Computed values

According to r²SCAN+rVV10, the cesium aluminum antimonide Cs6AlSb3 (space group P2_1/m, monoclinic) (T = 300 K) has a median MFP of heat-carrying phonons of 13 nm, a median velocity of the phonons responsible for heat conduction of 1.2 km s⁻¹ and a median τ of heat-carrying phonons of 9.4 ps.
At the r2SCAN level, Sr2WN3 (space group P-1) shows an effective LO phonon energy ħω_LO of 37 meV.
At the HSE06 + SOC level, holes in SnNa3Si3O9F (space group C2/m, monoclinic) (remark: The holes are so heavy that they may hop rather than move in bands, which the calculation assumes) shows a (S²σ/τ)_max at T = 300 K of 5.6 ×10¹⁰ W/(m K² s), a (S²σ/τ)_max at T = 600 K of 6.4 ×10¹⁰ W/(m K² s) and a (S²σ/τ)_max at T = 900 K of 7.1 ×10¹⁰ W/(m K² s).
According to r2SCAN, the molybdenum boride Mo5B3 (space group I4/mcm, tetragonal) has a lattice vibrational free energy at 50 K of 59 meV per atom, a lattice vibrational free energy at 100 K of 58 meV per atom, a lattice vibrational free energy at 200 K of 49 meV per atom, a lattice vibrational free energy at 298 K of 31 meV per atom, a lattice vibrational free energy at 600 K of -59 meV per atom and a lattice vibrational free energy at 1000 K of -236 meV per atom.